Calculated properties

formula  space group  case  functional  remark  result
AlN  -  As substituting for Al (AsAl), net spin 0 μB at charge +2 and 1 μB at charge +1  HSE06  one charge is never the lowest (negative U); such barriers missed their lab check, and real ones can be far lower  Marcus activation energy for electron capture by the defect in charge state +2 0.06 eV; height of the crossing point above the initial-state minimum in the configuration coordinate diagram, hole capture at q = +1 0.88 eV; hole capture barrier from Marcus theory (initial charge state +1) 0.88 eV
bare β-Si3N4(0001)  -  Co atom (bonded to 4 C and Co, and to N and Si of the surface) of intact adsorbed dicobalt hexacarbonyl tert-butylacetylene, coverage 0.67 per nm²  PBEsol ΔSCF on r²SCAN+rVV10 geometries  its lab check passed, but had no case like this; the surface is metastable, as it has a lower form; partly dissociated, with a bond stretched by over 18%; its calibration, in a metal, may not carry over; at best metastable, as a reacted form is lower; a bond of the surface opens; less sure for a transition metal in a compound  Co 2p3/2 core-level binding energy (CLBE, from the surface's pre-adsorption vacuum level, aligned to one measured peak) 785.27 eV
aqueous-phase hydrolysis of the Si-Ge linkage by water in the Si(OH)3-Ge(GeH3)3 cluster representing SiGe  -  3 further explicit waters, in pure water, associative path  ωB97M-V/SMD//B3LYP-D4  this method missed its lab check  Gibbs energy at 25 °C of the third reaction intermediate (bond broken, new group bonded to the center) minus that of the separated reactants 33.3 kJ/mol; Gibbs free energy change at 25 °C from the separated reactants to transition state 4 (H-transfer step) 37.4 kJ/mol; relative free energy of the product complex (PC) at 25 °C, with the sum of the isolated reactants set to zero -79.4 kJ/mol
amorphous SiO2 (1.4 free OH nm⁻²)  -  one impact of a neutral 25 eV Xe atom, incident along the normal, on a line that passes 0.34 Å from O 0.6 Å below the top and 1.46 Å from Si 1.2 Å below the top, slab at 0 K  r²SCAN molecular dynamics  the total energy wasn't well conserved; one trajectory, not a mean; a learned potential made the glass  kinetic energy of the atoms remaining in or on the target in the last MD frame (600 fs) 4.91 eV; ΔE_pot at end of run (600 fs) 4.17 eV; energy dissipated by the damping representing the surrounding solid by the end of the 600 fs run 17.06 eV
bare Ta(110)  -  F atom (bonded to C; one of 6 alike) of intact adsorbed hexafluoroacetylacetone (enol), coverage 0.81 per nm²  RPBE ΔSCF on r²SCAN+rVV10 geometries  its lab check passed, but had no case like this  F 1s core-level binding energy relative to E_F (calibrated against one experimental peak) 687.65 eV
TiF4* → TiF3* + F* over Al-terminated Al3Ti(110) in the presence of 5.7 C2H5 per nm²  -  1.4 nm² cell  harmonic transition-state theory on rev-vdW-DF2  this method missed its lab check on clean surfaces' barriers; the surface itself rearranges; the layer rearranges into a higher form than its reference, and a lower one may exist; an adsorbed state may be short-lived; the barrier may be too high, as the path starts above the reactants' lowest state; the saddle has no imaginary mode on a rigid slab; may be too fast, as any rise to the separated fragments isn't counted  log10 of the forward rate constant in s⁻¹ at 200 °C 5.4; log10 of the forward rate constant in s⁻¹ at 300 °C 6.7; log10 of the forward rate constant in s⁻¹ at 400 °C 7.5
TiN(100) with each replaced N exchanged for 2 O, 11.2 per nm², starting from the bare surface  -  recoil ejection of Ti from the surface, kick along the outward normal to the Ti atom, which has 5 Ti-O bonds to the surface and lies 0.44 Å below the highest atom, 0.71 nm² cell at 0 K, one trajectory after a recoil of 11.6 eV  r²SCAN molecular dynamics  -  ΔE_pot at 90.08 fs 8.89 eV; ΔE_pot at 118.15 fs 8.72 eV; ΔE_pot at 157.45 fs 9.25 eV
ZnO  -  Cu–Li defect pair (Cu(Zn)–Li(i)), charge +1, spin 1/2, about C1 symmetry, nucleus: O with 1 Cu at 1.96 Å and 3 Zn at 2.00 to 2.02 Å, 1.96 Å from the atom with the most spin  HSE06  -  smallest-magnitude principal value of the ¹⁷O hyperfine tensor -20.9 MHz; ¹⁷O principal hyperfine coupling constant (middle by magnitude) -20.9 MHz; ¹⁷O principal hyperfine coupling constant (largest in magnitude) -62.4 MHz; A_iso^core(¹⁷O) 10.9 MHz
NiSi2  Fm-3m  Be migration by the interstitial mechanism  RPBE on r²SCAN geometries  not checked against measurements  3D migration barrier 0.81 eV; highest saddle-point energy along the Be diffusion path relative to bulk Be 3.08 eV
monoclinic ZrO2  #14  Cl–Nb defect pair (ClO–NbZr), charge +1, spin 1/2, on the O site with 3 Zr at a mean 2.09 Å, about C1 symmetry, nucleus: Zr with 7 O at 2.04 to 2.26 Å, 3.35 Å from the atom with the most spin  r²SCAN on HSE06 geometries  hardly checked against measurements for such a metal; the isotropic part is numerically unsure by about 3 MHz; the isotropic part lacks core polarization; in a test radical the isotropic part was over 25% off the all-electron value  isotropic component of the ⁹¹Zr hyperfine tensor -10.4 MHz
bare α-Al2O3(1-102)  -  F atom (bonded to Al of the surface; accepting an H bond from O) of reacted HF (split into F (on Al) and H (on O)), coverage 0.82 per nm²  r²SCAN ΔSCF on r²SCAN+rVV10 geometries  not checked against measurements; other products may be lower  E_B(F 1s) − E_B(F 1s, F bonded to H in HF gas) -4.60 eV; initial-state component of the F 1s binding energy shift with respect to F bound to H in gaseous HF -1.92 eV; F 1s BE shift due to final-state effects, referenced to F bound to H in HF vapor -2.68 eV
Si(100)(2×1) with two F atoms per dimer (one on each Si)  -  etch step (*Si)2SiF2 + Cl2(g) → (*Si)SiClF2 + *SiCl (Cl2 breaking the Si-Si back bond; once the site has reacted with 1 F2), 1.18 nm² cell  transition-state theory on HSE06-D3(BJ)//r²SCAN+rVV10 with a CCSD(T) cluster correction  r2SCAN+rVV10 missed its lab check on barriers; a lower path may exist; for an etchant aimed at that atom, though a free one may go elsewhere  log₁₀ of the barrier-crossing rate (s⁻¹ per free site) from the gas phase at 25 °C and 1 Torr -14.3; log₁₀ of the barrier-crossing rate (s⁻¹ per free site) from the gas phase at 250 °C and 1 Torr -7.1; log₁₀ of the barrier-crossing rate (s⁻¹ per free site) from the gas phase at 600 °C and 1 Torr -3.1; log10 of the elementary-step rate constant in s⁻¹ from the adsorbed state at T = 25 °C -7.7; log10 of the elementary-step rate constant in s⁻¹ from the adsorbed state at T = 250 °C 0.7
ZrSi2  #63  Pt substituting for Zr (PtZr)  r²SCAN  not checked against measurements  Pt impurity formation energy, referenced to bulk Pt and bulk Zr 2.45 eV
amorphous GeSe2  -  reaction Se-Se + H2 → Se-H + H-Se of one molecule with one Se-Se bond, at one 2.35 Å bond picked as typical, with the attacked Se bonded to 1 Se and 1 Ge, and the leaving Se to 1 Se and 1 Ge at an angle of 94° to the bond, before the molecule comes  r²SCAN+rVV10  a learned potential made the glass  atoms-in-molecules (AIM) charge on the Se undergoing attack -0.22 e; Bader charge on the leaving Se atom -0.22 e
Si0.5Ge0.5(100)-(2×1) with one H on each dimer atom, then O added at 19.6 per nm²  -  recoil ejection of SiO from the surface, kick along the outward normal to the group SiO as a whole with ligands that it shared with its neighbours, which has 2 Si-O, 1 Si-Ge and 1 O-Si bonds to the surface and whose Si lies 4.75 Å below the highest atom, 1.22 nm² cell at 0 K  r²SCAN  on a coarse k-mesh that may miss the band edges  theoretical electronic band gap of the surface slab before the recoil impulse 1.46 eV
Ge(111), with one H on each top Ge atom  -  ordered monolayer of the alkene C12H7F17 (Ge-H* + R-CH=CH2 → Ge-CH2CH2R*, R = 1H,1H,2H,2H-perfluorodecyl)  optB88-vdW on rev-vdW-DF2 geometries  not checked against measurements; a small difference, which magnifies errors  differential reaction energy per molecule from 2.41 to 2.89 molecules/nm² (negative = favorable) -3.2 eV; differential reaction energy per molecule from 2.89 to 3.61 molecules/nm² (negative = favorable) -2.5 eV